Q: What does r²SCAN + harmonic transition-state theory give for an O vacancy near the interface of SiO<sub>2</sub> on Si<sub>0.75</sub>Ge<sub>0.25</sub>(001) strained to Si (5.7 Å into the amorphous SiO2 from interface 1, total charge +1, reaction: Si-H-Si → Si-Si + H on a nearby anion) (remark: one path at one site in one model; the products have a lower arrangement; only H's modes are counted; no tunnelling; not checked against measurements)?
A: The hydrogen-to-deuterium isotope effect on the backward reaction rate at 125 °C is 3.7 and the hydrogen-to-deuterium isotope effect on the backward reaction rate at 400 °C is 2.2.

Task: estimate the r²SCAN + harmonic transition-state theory result for a Si dangling bond bonded to two C atoms and one N atom near the interface between nitrided SiO2 and 4H-SiC(11-20) (0.6 Å into the 4H-SiC from interface 1, total charge 0, reaction: Si• + H2O → Si-OH + H) (remark: one path at one site in one model; the bonds that change differ from those named; only H's modes are counted; no tunnelling; not checked against measurements).
Answer: hydrogen-to-deuterium isotope effect on the backward reaction rate at 125 °C 1.3

Q: What does r²SCAN + harmonic transition-state theory give for a Si dangling bond (backed by three Si, a centre of the Pb family) near the interface of SiO<sub>2</sub>/Si(001) (model 3) (0.9 Å into the Si from interface 1, total charge 0, reaction: Si-H + HF → Si-F + H2) (remark: one path at one site in one model; the products have a lower arrangement; only H's modes are counted; no tunnelling; not checked against measurements)?
A: The hydrogen-to-deuterium isotope effect on the backward reaction rate at 125 °C is 2.1 and the hydrogen-to-deuterium isotope effect on the backward reaction rate at 400 °C is 2.0.